Formula; Symmetry; System; Method; Remark; Result
cubic Mo; Im3̄m, #229; aluminum replacing molybdenum at the 71-degree mixed (1/2)⟨111⟩ dislocation, b = 1/2⟨111⟩, line direction ⟨111⟩, slip plane (110), defect spacing of 8.1 Å along the line; DFT (PBEsol); -; "distance between Al and its closest neighboring atom in the bulk 2.74 angstrom; net charge on the aluminum atom from Löwdin population analysis, in the bulk -0.62 e"
gas-phase DI process e⁻ + Ta(OH)₄ → 2e⁻ + Ta(OH)₃⁺ + OH; -; -; B2GP-PLYP-D3(BJ)//ωB97X-D3(BJ); not checked against measurements; Eth (thermochemical, 0 K) 10.66 eV
low-density a-InGaZnO₄ (ρ = 4.75 g/cm³); -; "H atom (neighbours Ga at 1.64 Å (which has 3 O), In at 1.98 Å (4 O); nearest O at 2.64 and 2.73 Å) at an O vacancy holding two H (charge 0; as two H on metals; the missing O was bonded to 2 In and 1 Ga; nearest metals Ga at 1.7 Å, In at 2.0 Å, In at 2.4 Å, Ga at 3.3 Å and Zn at 3.8 Å)"; DFT (r2SCAN); "such values missed their lab check, which had only other elements; a learned potential made the glass"; "C_Q(²H) 0.082 MHz; asymmetry parameter of the nuclear quadrupole interaction 0.03"
H-passivated Si(001)-2×1, except at the reaction site, with a single subsurface Ge atom just below that site; -; reaction SiH2Cl2(g) → SiH2Cl* + Cl* (dissociative adsorption) at the two atoms of one dimer (bare Si and bare Si), surface supercell of 2.36 nm²; transition-state theory on rev-vdW-DF2//r2SCAN+rVV10; r2SCAN+rVV10 missed its lab check on barriers; "log10(k/s⁻¹) from the adsorbed state at 800 °C 11.4; log10(k/s⁻¹) from the adsorbed state at 1000 °C 11.5"
amorphous Ga₂O₃; -; "O atom (neighbours Ga at 1.89 Å (which has 4 O), Ga at 1.93 Å (4 O), Ga at 2.00 Å (5 O); 2.53 Å from the defect) at an O vacancy (charge +1; the missing O was bonded to 3 Ga; nearest metals Ga at 1.8 Å, Ga at 1.8 Å, Ga at 2.8 Å, Ga at 3.1 Å and Ga at 3.6 Å)"; DFT (r2SCAN); "not checked against measurements; a learned potential made the glass; this form is never the stable one in HSE06"; "isotropic component of the ¹⁷O hyperfine tensor -104 MHz; oxygen-17 principal hyperfine parameter A of smallest magnitude -87.0 MHz; ¹⁷O hyperfine tensor eigenvalue of second-largest magnitude -88.0 MHz; largest-magnitude principal value of the ¹⁷O hyperfine tensor -138 MHz"
gaseous Mo(CNMe)⁺; -; cation of: (methyl isocyanide)molybdenum; ωB97M-V//ωB97X-D3(BJ); -; ground-state 2S + 1 value 6
a-HfO₂ on monolayer WSe₂; -; mean line of the regular W atoms inside the monolayer WSe2 in a stack; PBEsol ΔSCF on HSE06+D3(BJ) geometries; one small model of the interface; core-level W 4f7/2 binding energy (from the valence band maximum of monolayer WSe2, calibrated to one measured line) 31.54 eV
c-Si; -; Nb interstitial, lowest-energy structure taken separately for each charge; DD-r2SCAN; the spin is unsure; "relaxation volume of the defect with charge +1, electron chemical potential at the VBM 10.0 Å³; Ω_rel for q = +1 with EF at the conduction-band minimum 7.3 Å³; strain derivative of the defect formation energy, dE_f/dε, for biaxial tension in the (001) plane, q = +1, EF at the VBM -78 meV/%; formation energy strain slope, uniaxial tension ∥ [110], q = +1, EF − E_VBM = 0 -37 meV/%"
atomic oxygen adsorbed on the aluminum-terminated (110) surface of Al₃Ti; -; 1.4 oxygen atoms per square nanometre, energetically most favourable site; RPBE on rescaled rev-vdW-DF2 geometries; the same calculation in rev-vdW-DF2 missed its lab check on pure metals; formation energy of adsorbed O from H₂O(g) with H₂(g) as by-product (negative means exothermic) -1.54 eV
amorphous In-Ga-Zn-O (In:Ga:Zn = 1:3:2); -; "Ga atom (bonded to 4 O; 3.56 Å from the defect) at an O vacancy holding one H (charge +1; as H on metal; the missing O was bonded to 1 In, 1 Ga and 1 Zn; nearest metals Zn at 1.8 Å, In at 2.2 Å, Ga at 2.7 Å, Zn at 3.3 Å and Zn at 3.7 Å)"; DFT (r2SCAN); "such values missed their lab check; a learned potential made the glass"; "C_Q (e²qQ/h) of ⁷¹Ga 24.4 MHz; asymmetry parameter of the nuclear quadrupole interaction 0.72"
coherent, periodic (111) multilayer of perovskite-phase SrTiO₃ and LaAlO₃; -; 3 and 1 cation planes in turn, stress-free, space group P1, pseudocubic axes a ≤ b ≤ c, single domain at 0 K and fixed strain; DFT (PBEsol); "the same calculation in r2SCAN+rVV10 missed its lab check; a very soft mode makes the permittivity uncertain normal to the layers; the cell is polar, so this may be a frozen ferroelectric's response; omits the quantum motion that keeps real SrTiO3 non-polar"; "minimum eigenvalue of the total (electronic + ionic) dielectric tensor 64.9; median eigenvalue of the static permittivity tensor εs 69.9; static relative permittivity εr (maximum principal value) 82.6"
3C-SiC; F4̄3m, #216; Zn on the C site, defect charge +4, off-center Zn resembling an interstitial next to a vacancy, scattering by free carriers excluded, 1e20 defects per cm³; PBEsol (partly with r2SCAN force constants) + T-matrix and Boltzmann transport; "the same calculation in r2SCAN missed its lab check on dopants that give free carriers; the defect's scattering is probably a little low; may not be converged in the phonon mesh; from a small supercell, whose images affect the defect strongly"; "phonon thermal conductivity at 200 K 204 W/mK; phonon thermal conductivity at 400 K 125 W/mK; phonon thermal conductivity at 600 K 92.9 W/mK"
β-Si₃N₄; -; C on the Si site, charge -1, spin 1/2, about C1 symmetry, nucleus: C with 3 N at 1.44 to 1.46 Å, part of the defect and with the most spin; r2SCAN on HSE06 geometries; "this charge is never the stable one; in a test radical the isotropic part was over 25% off the all-electron value"; "¹³C isotropic hyperfine parameter a_iso 240 MHz; ¹³C anisotropic hyperfine parameter b (A∥ = a + 2b) 81.8 MHz"
cubic diamond (C); -; Cl on a lattice site, +2 charge state with 1 unpaired e⁻, excluding scattering by free carriers; HSE06 (partly with r2SCAN force constants) + T-matrix and Boltzmann transport; "the same calculation in r2SCAN missed its lab check on dopants that give free carriers; leaves out scattering by the defect's spin or reorientation; from a small supercell, whose images affect the defect strongly; the force constants are rough"; "defect density required to reduce the lattice thermal conductivity by 10% at 300 K 1.1e+18 per cm³; defect density required to reduce the lattice thermal conductivity by 50% at 300 K 1.7e+19 per cm³"
oxygen vacancy (V_O) in amorphous indium gallium zinc oxide with In:Ga:Zn = 3:1:2; -; structure 6, 168 atoms per cell; hybrid DFT (HSE06); "a learned potential made the glass; not checked against measurements; the RPA puts such levels lower in energy; corrected for the glass's own relaxation"; (+2/0) charge transition level below the conduction band minimum, between the most stable site of each charge state -0.38 eV
gaseous Hf(OtBu)4; -; name: tetrakis(tert-butoxo)hafnium; r2SCAN-D4//ωB97X-D3(BJ); "not checked against measurements; the ion is at best metastable"; "EA_ad -0.52 eV; anion vertical detachment energy 1.64 eV"